Simulation summary

With DFT (r2SCAN), we obtain for hexagonal Hf (hafnium) (P6_3/mmc, hexagonal) (sheared along [1-100] on (0001), cell otherwise free to relax) (remark: not checked against measurements) a γ_eng at τ_peak of 15.4 %.